Compound  Symmetry  System  Theory  Remark  Maximum zone-center phonon frequency (no LO-TO splitting) [cm^-1]
Ba3SSe2  Immm, orthorhombic  -  r²SCAN  without LO-TO splitting  179
HgZn2SeTe2  Imm2, orthorhombic  -  GGA-PBEsol  without LO-TO splitting  216
K2TeSOF4  Cm, monoclinic  cell parameters taken from Rb2TeSOF4  r²SCAN  without LO-TO splitting  806
AsP  P-3m1, trigonal  under 4 GPa pressure  rVV10  without LO-TO splitting  405
CaSnAs2  I-42d, tetragonal  -  r²SCAN  without LO-TO splitting  240
Al4BSb5  R3m, rhombohedral  -  PET-OMAD-S (machine-learned potential)  without LO-TO splitting  532
PtPd2  P-3m1, trigonal  ε_biax = +3% in the (0001) plane  SevenNet-0 (machine-learned potential)  without LO-TO splitting  158
Ca3SiO  Imma  -  r²SCAN  without LO-TO splitting  394